Simulation summary

DFT (PBEsol) run on BaCaZn2Sn2 intermetallic (space group Cm, No. 8) (remark: doubtful: the cell and its end members may not have kept one structure) finished: energy of mixing from CaZnSn and BaZnSn in the P63mc structure = 1.633 meV/atom